{"compound": "amorphous InGaZnO4 (a-InGaZnO4)", "system": "O atom (bonded to 2 Ga and 2 Zn; to 2 Ga and 1 Zn without the defect; 3.24 Å from the defect) at an O vacancy (charge +2; the missing O was bonded to 1 Ga and 2 Zn; nearest metals Zn at 2.3 Å, Zn at 3.0 Å, Ga at 3.4 Å, Zn at 3.5 Å and Ga at 3.6 Å)", "method": "LAK on r2SCAN geometries", "remark": "such values missed their lab check; a learned potential made the glass; includes a lasting rearrangement of the glass", "¹⁷O C_Q [MHz]": 2.21}